Calculations on the etch step (*O)3SiF + HBr(g) → (*O)2SiBrF + *OH (HBr breaking the Si-O back bond) on single-silanol-terminated (101) surface of α-cristobalite SiO2 with a hydroxyl density of 4.9 nm⁻² (1.63 nm² supercell) with r2SCAN+rVV10 (remark: charges from the smooth valence density) yield a total Bader charge Q of the gas-derived atoms in the TS structure of 0.00 e and a total QTAIM charge of the gas-derived atoms with the reaction products adsorbed of 0.01 e.